{"compound": "H2O2 + GeH(OH)(SiH3)2 → H2O + Ge(OH)2(SiH3)2 (in water)", "system": "undissociated molecules at 1 mol/L in pure water, no explicit solvent", "method": "DLPNO-CCSD(T)/CBS//B3LYP-D4 plus ωB97M-V/SMD solvation", "remark": "checked against only a few measurements", "Gibbs energy of reaction at 25 °C [kJ/mol]": -382.7}
{"compound": "H2O + SiH3Cl → HCl + SiH3(OH) (in water)", "system": "undissociated molecules at 1 mol/L in pure water, no explicit solvent", "method": "r2SCAN-D4/SMD//B3LYP-D4", "remark": "checked against only a few measurements", "Gibbs energy of reaction at 25 °C [kJ/mol]": 5.7}